Calculated properties

According to r²SCAN + spin-orbit coupling, CaRu<sub>2</sub>As<sub>2</sub> (#139) (r2SCAN structure) has an areal ballistic conductance for transport normal to the (001) plane of 0.436 ×10¹⁵ S/m², an areal ballistic conductance for transport normal to the (100) plane of 0.323 ×10¹⁵ S/m², an areal ballistic conductance for transport normal to the (110) plane of 0.311 ×10¹⁵ S/m², an areal ballistic conductance for transport normal to the (101) plane of 0.339 ×10¹⁵ S/m² and an areal ballistic conductance for transport normal to the (111) plane of 0.322 ×10¹⁵ S/m².